{"compound": "Co₂P₂Y", "space_group": "#164", "method": "DFT-r2SCAN", "mean Bader charge (Y) [e]": 1.72, "mean Bader charge (Co) [e]": 0.07, "mean Bader charge (P) [e]": -0.92}